MnIr in P4/mmm, +2.4% (001) biaxial strain / PBE / density of states within about 0.4 eV of the Fermi level: 1.004 states/eV per atom / largest spin moment on one atom: 2.378 μB
Zr₂Hf₂C₃N in R3̄m, -2.4% (0001) biaxial strain / r2SCAN / computed band gap: 0.0 eV
27R-silicon carbide in R3m / LDA / mean electron effective mass: 0.39 electron masses [experiment: SiC (6H, P63mc): electron mass 0.69 m_e]
Ti₄LaSr₂NaO₁₂ in P4̄2m, -1.6% (001) biaxial strain / PBE / energy relative to the unstrained cell: 6.104 meV/atom / mean in-plane stress, positive in tension: -4.983 GPa
In₅N₃As₂ in I4̄m2 / PBEsol / bulk modulus: 86 GPa
AlGa₂ScO₆ in Cm, +1.5% (100) biaxial strain / LAK (remark: doubtful) / hole mass (harmonic mean over directions): 2.720 m_e
h-boron nitride in P6₃/mmc / MS2 (remark: doubtful) / hole mass (harmonic mean over directions): 0.970 m_e
SnSiO₄ in C222₁ / LDA (remark: doubtful: it includes the strain energy of another functional's geometry) / formation energy: -2.3 eV per atom
SnZn₂Li₆Pt₆Ge in Fmm2 / MS2 / density of states within about 0.4 eV of the Fermi level: 0.388 states/eV per atom
KSe₃Cl in R3m / HSE06@PBE / computed band gap: 1.7 eV
K₈SeO₃ in Pm3̄m / PBE (remark: without LO-TO splitting) / highest zone-center phonon frequency: 227 cm⁻¹
GdPdSn in Pnma / PBE+U / net magnetic moment: 0.0 μB per atom
YVB4 in Pmmm / PBE (remark: doubtful: it includes the strain energy of another functional's geometry) / formation energy: -0.6 eV per atom
delta-AuSn in P63/mmc, +2% uniaxial strain along [1-100] / PET-OMAD-S (machine-learned potential) / energy relative to the unstrained cell: 1.554 meV/atom / uniaxial stress, positive in tension: 1.152 GPa
PbGeSiN4 in Pm / PET-OMAD-S+D3(BJ) (machine-learned potential) (remark: without LO-TO splitting) / highest zone-center phonon frequency: 914 cm⁻¹
GaIn₃O₆ in R3̄ / PBE / formation energy: -1.6 eV per atom
ZrWC2 in P-6m2, +2.4% uniaxial strain along [1-100] / PBEsol / lattice constant a: 3.088 Å / lattice constant c: 5.767 Å / density: 10.60 g/cm³ / mean distance to the nearest neighbour: 2.235 Å / shortest distance from Zr to its first shell of neighbours: 2.369 Å / longest distance from Zr to its first shell of neighbours: 2.371 Å
Ta₅Ge₃ in I4/mcm / PBE / volume: 17 Å³ per atom
NbZrSc₄Ba₂O₁₂ in Pm / PBEsol / mean distance from the Nb site to its 8 nearest neighbours: 2.214 Å
Li5TaO5 in C2/m / SevenNet-l3i5 (machine-learned potential) / volume: 10 Å³ per atom
AlLa₂As₃ in P6̄m2, external pressure of 1.5 GPa / r2SCAN / density of states within about 0.2 eV of the Fermi level: 0.388 states/eV per atom
W₂CdMgO₈ in P2, uniaxial [001] strain of +3.6% / PBEsol (remark: doubtful) / hole mass (harmonic mean over directions): 1.812 m_e
HgMgSe2 in P3m1 / PBEsol (remark: without LO-TO splitting) / highest zone-center phonon frequency: 270 cm⁻¹
GaIn₃Sb₄ in Cm / MACE-MPA-0 (machine-learned potential) (remark: without LO-TO splitting) / highest zone-center phonon frequency: 189 cm⁻¹